Calculated properties

Within r2SCAN meta-GGA, Y4Pt2In5 (P2/m) is found to have a wavelength (dip in reflectance) of 390 nm and a reflectance (dip in reflectance) of 47 %.

Sc2Ni3Al5 (Cmc21) was studied in r2SCAN meta-GGA, where its wavelength (dip in reflectance) equals 400 nm and its reflectance (dip in reflectance) equals 46 %.

Au3InSn2 (I4/mmm, #139) was studied in r2SCAN meta-GGA, where its wavelength (dip in reflectance) equals 720 nm and its reflectance (dip in reflectance) equals 80 %.

Within r2SCAN+rVV10, BiSbSn4Te2 (P2/m, #10) is found to have a wavelength (dip in reflectance) of 660 nm and a reflectance (dip in reflectance) of 73 %.